kagome-staircase Ni3V2O8, indium substituting for nickel (In_Ni) (site 2 of 2), 1 in 6 by r²SCAN → lattice parameter a 5.970 Å, b-axis lattice constant 11.54 Å, c lattice constant 8.251 Å, average of the 6 shortest interatomic distances from the doping site 2.138 Å, per-atom volume change ΔV/V0 3.772 %
F6 Mg1 Rb2 Zn1 (space group P4/mmm) by r²SCAN → lattice parameter a 5.772 Å, c lattice constant 4.080 Å